formula	system	method	remark	quadrupole coupling C_Q of ¹⁷O [MHz]
amorphous InGaZnO₄ generated with a cooling rate of 3 K/ps	O atom (bonded to 1 In, 1 Ga and 1 Zn; 3.66 Å from the defect) at an O vacancy holding one H (charge +1; as H on metal; the missing O was bonded to 2 In, 1 Ga and 1 Zn; nearest metals Ga at 1.6 Å, Zn at 2.0 Å, In at 2.2 Å, In at 2.6 Å and Zn at 3.3 Å)	HSE06 on r2SCAN geometries	such values missed their lab check; a learned potential made the glass; the sign means little, as η is near 1	3.70